DFT results

Task: estimate the PET-OMat-S (machine-learned potential) result for Mo3W5N8 (C2/m).
Answer: compression modulus 378 GPa

Task: estimate the hybrid DFT (HSE06) result for the (110) surface of FeCo2Pt5Ni2 (P4/mmm) (5.7 Å film) (remark: doubtful: the cells may be in different spin or electronic states, so their differences needn't come from the stated change).
Answer: net magnetic moment μ 1.23 μB per atom